r2SCAN+rVV10//rev-vdW-DF2 predicts that the reaction Ru(cymene)(chd)* → Ru(cyclo[C(CH(CH3)2)CHCHC(CH2)CHCH])(chd)* + H* on Ru(0001) (chd: 1,3-cyclohexadiene, cymene: p-cymene) (remark: the same calculation in rev-vdW-DF2 missed its lab check) has a forward barrier E_a,fwd, referenced to the adsorbed reactant of 0.37 eV and a transition-state energy referenced to the vapour-phase reactant of -1.97 eV.
rev-vdW-DF2 predicts that NH2N* → NHN* + H* on Rh(211) (remark: this method missed its lab check) has a forward barrier E_a,fwd, referenced to the adsorbed reactant of 0.58 eV.
rev-vdW-DF2 gives CH3CNHCH* → CH3CNCH* + H* on Ir(111) (remark: this method missed its lab check) a forward barrier E_a,fwd, referenced to the adsorbed reactant of 1.91 eV.
rev-vdW-DF2 predicts that SiHI* → SiH* + I* on Mo(321) (remark: this method missed its lab check; the saddle is mainly another motion than the bond's breaking) has a forward barrier E_a,fwd, referenced to the adsorbed reactant of 0.13 eV.